Computed values

Crystal & System & Functional & Remark & Result \\
\hline
N on Si's site with added H near the interface of SiO2 on Si0.75Ge0.25(001) strained to Si & 3.8 Å into the Si0.75Ge0.25 from interface 1 & HSE06 & one site in one model; this method missed its lab check & a$_{iso}$ (29Si, atom with the most spin, q = -1) -444.7 MHz \\
Si on C's site near the interface of nitrided SiO2 on the polar faces of 4H-SiC & 0.7 Å into the 4H-SiC from interface 1, the Si face, (0001), of 4H-SiC against nitrided SiO2, at a site bonded to 4 Si & HSE06 & one site in one model; its rebonding leaves an atom further out short of a bond; this method missed its lab check & a$_{iso}$ (29Si, atom with the most spin, q = +3) -245.3 MHz \\
P_Si + H near the HfSiO$_{4}$/Si(001) interface & at a depth of 3.2 Å in Si, measured from interface 1 between its upper (001) face and HfSiO$_{4}$ & HSE06 & one site in one model; its depth differs with its charge; this method missed its lab check & a$_{iso}$ (29Si, atom with the most spin, q = +1) -61.3 MHz \\
V_Si + 2 H near the Si$_{4}$O$_{5}$N$_{2}$/Si(001) interface & Si side of interface 1, d = 3.4 Å & HSE06 & one site in one model; this method missed its lab check & a$_{iso}$ (29Si, atom with the most spin, q = +1) -122.9 MHz \\